## SiCl₄(ads) → SiCl₃(ads) + Cl(ads) over Cp-precovered (1.9 per nm²) Ni/Si-terminated NiSi(111), 1.54 nm² cell
harmonic transition-state theory on RPBE//rev-vdW-DF2 results
remark: the saddle is mainly another motion than the bond's breaking; may be too fast, as any rise to the separated fragments isn't counted
log10 of the reaction probability per collision from the gas (300 °C, if the layer doesn't block it): -12.9

## the reaction Rh(acac)(CO)2* → Rh(CO)2* + acac* on Rh(211) precovered with 11.2 B per nm², 1.78 nm² cell, acac: acetylacetonate
harmonic transition-state theory on rev-vdW-DF2 results
remark: this method missed its lab check on clean surfaces' barriers; no saddle, and the path may rise further; may be too fast, as any rise to the separated fragments isn't counted
log10 of the reaction probability per collision from the gas (300 °C): 0.0

## reaction chd* → cyclo[CH2CHCHCHCHCH]* + H* on Ru(0001) precovered with 1.9 (MeCp) per nm², 1.59 nm² cell, chd: 1,3-cyclohexadiene
harmonic transition-state theory on r2SCAN+rVV10//rev-vdW-DF2 results
remark: the same calculation in rev-vdW-DF2 missed its lab check on clean surfaces' barriers; any barrier to entering the layer is left out; may be too fast, as any rise to the separated fragments isn't counted
log10 of the reaction probability per collision from the gas (300 °C, if the layer doesn't block it): 0.0

## conversion of adsorbed Ir(acac)(CO)₂ into Ir(CH₃C(O)CC(CH₃)O)(CO)₂* and H* on Ir(211) pre-covered with 4.4 Al atoms nm⁻², 1.82 nm² cell, acac: acetylacetonate
harmonic transition-state theory on RPBE//rev-vdW-DF2 results
remark: only an estimate, as no saddle converged; may be too fast, as any rise to the separated fragments isn't counted
log10 of the reaction probability per collision from the gas (300 °C): -0.6